Computed values

A surface Zr atom (bonded to 6 O, and to O of the adsorbate; 1.3 Å below the adsorbate-free surface's top heavy atom) beside reacted H2O2 (split into HO2 (on Zr) and H (on O)) on hydroxylated monoclinic ZrO2(-111), with 4.5 bridging OH per nm² (coverage 0.75 per nm²) was studied in PBEsol ΔSCF on r2SCAN+rVV10 geometries (remark: its lab check passed, but had no case like this; its calibration, in a metal, may not carry over; other products may be lower; less sure for a transition metal in a compound), where its Zr 3d5/2 core ionization energy (relative to the vacuum level of the surface with no adsorbate, calibrated using one experimental peak) equals 186.20 eV.